Compound & System & Functional & Remark & Activation barrier for diffusion [eV] \\
\hline
one additional F atom incorporated in an amorphous Ti35Al15N50 matrix & avg. over cells, w/o ZPE & PBEsol on rescaled r²SCAN geometries & not checked against measurements; the glass itself settled at a saddle, which makes this unsure; a most stable site has a host atom moved to another place, and a lower one may have been missed; for H in metallic glasses such barriers are mostly above the measured ones; a learned potential made the glass & 2.59 \\